| Formula | System | Theory | Remark | Result |
|---|---|---|---|---|
| amorphous InGaO_x (In/Ga = 2/1) | O atom (neighbours Ga at 1.81 Å (which has 4 O), Ga at 1.90 Å (4 O), In at 2.13 Å (6 O); 3.4 Å from the defect) at an O vacancy (charge 0; the missing O was bonded to 1 In and 2 Ga; nearest metals In at 1.5 Å, Ga at 1.9 Å, In at 3.2 Å, Ga at 3.2 Å and Ga at 3.4 Å), 1 eV broadening, energy scale calibrated to ZnO's measured peak | r2SCAN with half a core hole | not checked against measurements; a learned potential made the glass; includes a lasting rearrangement of the glass | σ_peak (O K-edge absorption, 1st of 3 peaks) 1.00 Mb; σ_peak (O K-edge, 2nd of 3 peaks) 1.17 Mb; photoabsorption cross-section σ at the 3rd of 3 O K-edge peaks 0.48 Mb |
| amorphous Ga-Zn oxide (Ga:Zn = 2:1) | O atom (neighbours Ga at 1.85 Å (which has 4 O), Ga at 1.87 Å (4 O), Ga at 2.20 Å (5 O), Zn at 2.28 Å (6 O)), defect-free, quenched sample 1, 1 eV broadening, energy scale calibrated to ZnO's measured peak | r2SCAN with half a core hole | not checked against measurements; a learned potential made the glass | peak photoabsorption cross section in the single-peaked O K-edge spectrum 1.23 Mb |
| amorphous In-Zn oxide (In:Zn = 1:2) | O atom (neighbours Zn at 1.96 Å (which has 4 O), In at 2.15 Å (5 O), In at 2.15 Å (4 O), Zn at 2.21 Å (5 O); 2.2 Å from the defect) at an O vacancy (charge +2; the missing O was bonded to 1 In and 3 Zn; nearest metals Zn at 2.0 Å, Zn at 2.1 Å, Zn at 2.5 Å, In at 2.8 Å and In at 2.9 Å), 1 eV broadening, energy scale calibrated to ZnO's measured peak | r2SCAN with a full core hole | not checked against measurements; a learned potential made the glass; includes a lasting rearrangement of the glass | σ_peak (O K-edge absorption, 1st of 4 peaks) 0.83 Mb; σ_peak (O K-edge, 2nd of 4 peaks) 0.74 Mb; photoabsorption cross-section σ at the 3rd of 4 O K-edge peaks 0.93 Mb; σ_peak (O K-edge, peak 4 of 4) 0.40 Mb |
| amorphous InGaZnO4 of low density (4.75 g/cm³) | O atom (neighbours Ga at 1.83 Å (which has 4 O), Zn at 1.98 Å (4 O), In at 2.09 Å (5 O)), defect-free, quenched sample 7, 1 eV broadening, energy scale calibrated to ZnO's measured peak | LAK with a full core hole on r2SCAN geometries | not checked against measurements; a learned potential made the glass | σ_peak (O K-edge absorption, 1st of 4 peaks) 0.98 Mb; σ_peak (O K-edge, 2nd of 4 peaks) 0.68 Mb; photoabsorption cross-section σ at the 3rd of 4 O K-edge peaks 0.57 Mb; σ_peak (O K-edge, peak 4 of 4) 0.42 Mb |
| amorphous InZnO_x (In/Zn = 1/1) | O atom (neighbours In at 2.01 Å (which has 4 O), In at 2.07 Å (6 O), In at 2.10 Å (6 O)), defect-free, quenched sample 7, 1 eV broadening, energy scale calibrated to ZnO's measured peak | LAK with a full core hole on r2SCAN geometries | not checked against measurements; a learned potential made the glass | σ_peak (O K-edge absorption, 1st of 4 peaks) 0.88 Mb; σ_peak (O K-edge, 2nd of 4 peaks) 0.65 Mb; photoabsorption cross-section σ at the 3rd of 4 O K-edge peaks 0.69 Mb; σ_peak (O K-edge, peak 4 of 4) 0.36 Mb |
| amorphous InGaO_x (In/Ga = 1/5) | O atom (neighbours Ga at 1.83 Å (which has 4 O), Ga at 1.86 Å (4 O), In at 2.27 Å (5 O); 3.31 Å from the defect) at an O vacancy (charge 0; the missing O was bonded to 3 Ga; nearest metals Ga at 1.7 Å, Ga at 2.2 Å, Ga at 2.2 Å, Ga at 3.4 Å and Ga at 3.5 Å), 1 eV broadening, energy scale calibrated to ZnO's measured peak | r2SCAN with a full core hole | not checked against measurements; a learned potential made the glass; includes a lasting rearrangement of the glass | σ_peak (O K-edge absorption, 1st of 4 peaks) 1.16 Mb; σ_peak (O K-edge, 2nd of 4 peaks) 0.80 Mb; photoabsorption cross-section σ at the 3rd of 4 O K-edge peaks 0.75 Mb; σ_peak (O K-edge, peak 4 of 4) 0.44 Mb |
| amorphous GaZnO_x (Ga/Zn = 1/5) | O atom (neighbours Zn at 1.96 Å (which has 4 O), Zn at 1.97 Å (4 O), Zn at 2.02 Å (4 O), Zn at 2.07 Å (4 O)), defect-free, quenched sample 4, 1 eV broadening, energy scale calibrated to ZnO's measured peak | r2SCAN with a full core hole | not checked against measurements; a learned potential made the glass | σ_peak (O K-edge absorption, 1st of 2 peaks) 1.14 Mb; σ_peak (O K-edge, 2nd of 2 peaks) 0.40 Mb |
| amorphous InGaZnO_x (In/Ga/Zn molar ratio 3/2/1) | O atom (neighbours Zn at 1.92 Å (which has 5 O), In at 2.14 Å (5 O), In at 2.28 Å (6 O), In at 2.44 Å (5 O)), defect-free, quenched sample 4, 1 eV broadening, energy scale calibrated to ZnO's measured peak | r2SCAN with a full core hole | not checked against measurements; a learned potential made the glass | σ_peak (O K-edge absorption, 1st of 4 peaks) 1.07 Mb; σ_peak (O K-edge, 2nd of 4 peaks) 0.91 Mb; photoabsorption cross-section σ at the 3rd of 4 O K-edge peaks 0.51 Mb; σ_peak (O K-edge, peak 4 of 4) 0.37 Mb |
| amorphous InGaZnO_x (In/Ga/Zn molar ratio 2/1/3) | O atom (neighbours Ga at 1.85 Å (which has 4 O), In at 2.19 Å (6 O), In at 2.24 Å (6 O), In at 2.39 Å (6 O)), defect-free, quenched sample 1, 1 eV broadening, energy scale calibrated to ZnO's measured peak | r2SCAN with a full core hole | not checked against measurements; a learned potential made the glass | σ_peak (O K-edge absorption, 1st of 2 peaks) 1.23 Mb; σ_peak (O K-edge, 2nd of 2 peaks) 0.89 Mb |
| amorphous InGaZnO_x (In/Ga/Zn molar ratio 1/2/1) | O atom (neighbours Ga at 1.83 Å (which has 4 O), Ga at 1.95 Å (6 O), Zn at 1.98 Å (5 O)), defect-free, quenched sample 8, 1 eV broadening, energy scale calibrated to ZnO's measured peak | r2SCAN with half a core hole | not checked against measurements; a learned potential made the glass | σ_peak (O K-edge absorption, 1st of 3 peaks) 1.28 Mb; σ_peak (O K-edge, 2nd of 3 peaks) 0.94 Mb; photoabsorption cross-section σ at the 3rd of 3 O K-edge peaks 0.49 Mb |
| amorphous InZnO_x (In/Zn = 1/5) | O atom (neighbours Zn at 1.98 Å (which has 4 O), Zn at 1.99 Å (4 O), Zn at 2.00 Å (4 O), Zn at 2.06 Å (4 O)), defect-free, quenched sample 1, 1 eV broadening, energy scale calibrated to ZnO's measured peak | r2SCAN with half a core hole | not checked against measurements; a learned potential made the glass | σ_peak (O K-edge absorption, 1st of 2 peaks) 1.26 Mb; σ_peak (O K-edge, 2nd of 2 peaks) 0.46 Mb |
| amorphous InGaZnO_x (In/Ga/Zn molar ratio 4/1/1) | O atom (neighbours Ga at 1.89 Å (which has 4 O), Ga at 1.89 Å (4 O), In at 2.27 Å (5 O), In at 2.28 Å (6 O); 2.49 Å from the defect) at an O vacancy (charge +2; the missing O was bonded to 3 In and 1 Ga; nearest metals Ga at 2.3 Å, In at 2.6 Å, In at 2.6 Å, In at 2.6 Å and Zn at 2.7 Å), 1 eV broadening, energy scale calibrated to ZnO's measured peak | r2SCAN with half a core hole | not checked against measurements; a learned potential made the glass | σ_peak (O K-edge absorption, 1st of 2 peaks) 1.02 Mb; σ_peak (O K-edge, 2nd of 2 peaks) 1.39 Mb |
| amorphous InGaZnO_x (In/Ga/Zn molar ratio 2/3/1) | O atom (of a hydroxyl; neighbours Ga at 1.91 Å (which has 4 O), In at 2.25 Å (5 O), Zn at 2.45 Å (5 O); H at 0.982 Å; 0.98 Å from the defect) at interstitial H (charge +1; as a hydroxyl; nearest metals Ga at 2.5 Å, In at 2.7 Å, In at 2.9 Å, Zn at 3.1 Å and Ga at 3.1 Å), 1 eV broadening, energy scale calibrated to ZnO's measured peak | LAK with a full core hole on r2SCAN geometries | not checked against measurements; a learned potential made the glass | peak photoabsorption cross section in the single-peaked O K-edge spectrum 1.49 Mb |
| amorphous In-Ga oxide (In:Ga = 1:2) | mean spectrum of 8 random O atoms, defect-free, quenched sample 8, 1 eV broadening, energy scale calibrated to ZnO's measured peak | r2SCAN with a full core hole | not checked against measurements; a learned potential made the glass | σ_peak (O K-edge absorption, 1st of 2 peaks) 1.14 Mb; σ_peak (O K-edge, 2nd of 2 peaks) 0.89 Mb |
| amorphous GaZnO_x (Ga/Zn = 5/1) | O atom (of a hydroxyl; neighbours Ga at 1.95 Å (which has 4 O), Ga at 1.99 Å (5 O); H at 0.977 Å; 0.98 Å from the defect) at interstitial H (charge +1; as a hydroxyl; nearest metals Ga at 2.5 Å, Ga at 2.5 Å, Zn at 2.6 Å, Zn at 2.9 Å and Ga at 3.1 Å), 1 eV broadening, energy scale calibrated to ZnO's measured peak | r2SCAN with half a core hole | not checked against measurements; a learned potential made the glass | σ_peak (O K-edge absorption, 1st of 2 peaks) 1.00 Mb; σ_peak (O K-edge, 2nd of 2 peaks) 1.65 Mb |